Computed values

K2ZrGe2O7 [C2/c], at 600 K; r2SCAN; frequency below which heat is carried in 100 nm grains (50%) 65 cm-1; frequency below which heat is carried in 100 nm grains (90%) 328 cm-1
Ba$_2$ZrTiN$_4$ [P4mm], at 300 K; r2SCAN; frequency below which heat is carried in 100 nm grains (50%) 86 cm-1; frequency below which heat is carried in 100 nm grains (90%) 417 cm-1